Simulation summary

* hydrolytic Si–N bond scission by H3O⁺ in aqueous acid for silicon oxynitride modeled as the Si(OSiH3)(NH2)2-NHSiH3 cluster, with 3 extra explicit water molecules and 1 M etchant, via an associative route: LC-ωPBE-D3(BJ)/SMD//B3LYP-D4 (remark: this method missed its lab check; probably overstates the barrier, as another protonated group would leave first; ωB97M-V's Si-N barriers are far below those from measured etch rates) largest free energy barrier at 25 °C measured from the reactants or any preceding minimum 42.8 kJ mol⁻¹, log₁₀(k_TST/s⁻¹) per bond (25 °C, [etchant] = 1 M) 5.3
* HF-aided breaking of the Si-Cl bond of SiCl2(OH)-Cl by H2O under aqueous conditions, associative alternative to the lowest reaction path identified, at 1 M etchant with 3 more explicit waters: DLPNO-CCSD(T)/CBS//B3LYP-D4 plus ωB97M-V/SMD solvation (remark: this method missed its lab check) largest free energy barrier at 25 °C measured from the reactants or any preceding minimum 59.6 kJ mol⁻¹
* cleavage of the Ge–Si bond by aqueous HF2⁻ in the Ge(GeH3)(SiH3)(OH)-SiH3 cluster model of SiGe, 3 extra explicit H2O, [etchant] = 1 M, direct route, no adduct: PBE0-D3(BJ)/SMD//B3LYP-D4 (remark: this method missed its lab check; rough, as its top isn't a saddle; ωB97M-V's barriers for Ge and SiGe are far above those from measured etch rates) largest free energy barrier at 25 °C measured from the reactants or any preceding minimum 149.3 kJ mol⁻¹, log₁₀(k_TST/s⁻¹) per bond (25 °C, [etchant] = 1 M) -13.4
* the aqueous oxidation of the Si-Sn bond of SiH2(OH)-SnH3 (a cluster model of SiGeSn) by peracetic acid, 3 further explicit waters, etchant at 1 mol/L, an alternative to the lowest path found, multistep oxidation: ωB97M-V/SMD//B3LYP-D4 (remark: this method missed its lab check; the vibrations don't confirm a saddle) largest free energy barrier at 25 °C measured from the reactants or any preceding minimum 79.1 kJ mol⁻¹
* the aqueous cleavage of the Si-O bond of SiH2(OH)-OSiH3 (a cluster model of hydrogen silsesquioxane) by F⁻, 3 further explicit waters, etchant at 1 mol/L, associative path: LC-ωPBE-D3(BJ)/SMD//B3LYP-D4 (remark: this method missed its lab check; rough, as its top isn't a saddle) largest free energy barrier at 25 °C measured from the reactants or any preceding minimum 70.2 kJ mol⁻¹, log₁₀(k_TST/s⁻¹) per bond (25 °C, [etchant] = 1 M) 0.5
* H3PO4-induced splitting of Si(OSiH3)(OH)2-OSiH3 (SiO2 model cluster) at its Si–O bond with H3O⁺ as co-reactant under aqueous conditions, 3 additional explicit water molecules, 1 M preassociated etchant, alternative associative pathway, not the lowest path found: ωB97M-V/SMD//B3LYP-D4 (remark: this method missed its lab check) largest free energy barrier at 25 °C measured from the reactants or any preceding minimum 69.5 kJ mol⁻¹
* Si–O bond cleavage in SiF3-OSi(OH)3 (a cluster model of SiO2) by H3PO4 in aqueous solution, associative alternative to the lowest reaction path identified, at 1 M etchant with 3 more explicit waters: ωB97M-V/C-PCM//B3LYP-D4 (remark: this method missed its lab check) largest free energy barrier at 25 °C measured from the reactants or any preceding minimum 71.0 kJ mol⁻¹
* In–O bond cleavage by F⁻ in the indium silicate cluster model In(OH)2(H2O)-OSi(OH)3 in aqueous solution, 3 additional explicit water molecules, 1 M etchant, pathway in which the metal first binds the incoming group: ωB97M-V/C-PCM//B3LYP-D4 (remark: this method missed its lab check; the metal has fewer neighbors than in many solids, so may react far more easily than its film; the metal may hold too few waters; ωB97M-V's barriers on metals are below measured ones; forms with a further bridge, which can be much lower, were left out) largest free energy barrier at 25 °C measured from the reactants or any preceding minimum 34.2 kJ mol⁻¹, log₁₀(k_TST/s⁻¹) per bond (25 °C, [etchant] = 1 M) 6.8
* the aqueous cleavage of the Sn-O bond of Sn(OH)3-OSn(OH)3 (a cluster model of SnO2) by F⁻, no further explicit waters, etchant at 1 mol/L, a path on which the metal first binds the new group: LC-ωPBE-D3(BJ)/SMD//B3LYP-D4 (remark: this method missed its lab check; the metal has fewer neighbors than in many solids, so may react far more easily than its film; the metal may hold too few waters; with so few waters the separated reactants lie too high, so the etchant seems too reactive; ωB97M-V's barriers on metals are below measured ones; forms with a further bridge, which can be much lower, were left out) largest free energy barrier at 25 °C measured from the reactants or any preceding minimum 111.7 kJ mol⁻¹, log₁₀(k_TST/s⁻¹) per bond (25 °C, [etchant] = 1 M) -6.8
* the aqueous cleavage of the Si-H bond of SiF3-H by OH⁻, 3 further explicit waters, etchant at 1 mol/L, an alternative to the lowest path found, associative path: PBE0-D3(BJ)/SMD//B3LYP-D4 (remark: this method missed its lab check; rough, as a constrained structure stands in for a saddle) largest free energy barrier at 25 °C measured from the reactants or any preceding minimum 92.1 kJ mol⁻¹
* aqueous-phase Ge–H hydrolysis of Ge(OH)3-H by H2O, extra explicit H2O: 3, medium: pure water, mechanism: direct with no adduct, not the lowest path found: r2SCAN-D4/SMD//B3LYP-D4 (remark: this method missed its lab check; ωB97M-V's barriers for Ge and SiGe are far above those from measured etch rates) largest free energy barrier at 25 °C measured from the reactants or any preceding minimum 118.6 kJ mol⁻¹
* wet-etch step in which aqueous HF2⁻ cleaves Si(OH)3-Cl at the Si-Cl bond, 3 additional explicit water molecules, 1 M etchant, direct pathway without an adduct, not the lowest path found: ωB97M-V/C-PCM//B3LYP-D4 (remark: this method missed its lab check) largest free energy barrier at 25 °C measured from the reactants or any preceding minimum 31.1 kJ mol⁻¹
* the aqueous cleavage of the Si-N bond of Si(OH)3-NHSiH3 (a cluster model of silicon nitride) by HF, 3 further explicit waters, etchant at 1 mol/L, associative path: ωB97M-V/SMD//B3LYP-D4 (remark: this method missed its lab check; ωB97M-V's Si-N barriers are far below those from measured etch rates) largest free energy barrier at 25 °C measured from the reactants or any preceding minimum 46.3 kJ mol⁻¹, log₁₀(k_TST/s⁻¹) per bond (25 °C, [etchant] = 1 M) 4.7, Eyring log(k2/M⁻¹ s⁻¹) per bond at 25 °C and infinite dilution 4.7
* cleavage of the Si–O bond by aqueous OH⁻ in the Si(OH)3-OSiH3 cluster model of SiO2, no further explicit waters, etchant at 1 mol/L, associative path: ωB97M-V/C-PCM//B3LYP-D4 (remark: this method missed its lab check; with so few waters the separated reactants lie too high, so the etchant seems too reactive) largest free energy barrier at 25 °C measured from the reactants or any preceding minimum 48.6 kJ mol⁻¹, log₁₀(k_TST/s⁻¹) per bond (25 °C, [etchant] = 1 M) 4.3
* aqueous-phase acid hydrolysis by H3O⁺ of the Si–O linkage in hafnium silicate modeled as the cluster Si(OH)3-OHf(OH)3, with 3 extra explicit water molecules and 1 M etchant, via an associative route: ωB97M-V/SMD//B3LYP-D4 (remark: this method missed its lab check; the metal has fewer neighbors than in many solids, so may react far more easily than its film; the metal may hold too few waters; forms with a further bridge, which can be much lower, were left out) largest free energy barrier at 25 °C measured from the reactants or any preceding minimum 75.0 kJ mol⁻¹, log₁₀(k_TST/s⁻¹) per bond (25 °C, [etchant] = 1 M) -0.3
* Si-H bond oxidation by H2O2 in water (SiGe cluster model SiH(GeH3)F-H), stepwise oxidative pathway, 1 M etchant, 3 added explicit waters: ωB97M-V/C-PCM//B3LYP-D4 (remark: this method missed its lab check) largest free energy barrier at 25 °C measured from the reactants or any preceding minimum 105.7 kJ mol⁻¹, log₁₀(k_TST/s⁻¹) per bond (25 °C, [etchant] = 1 M) -5.7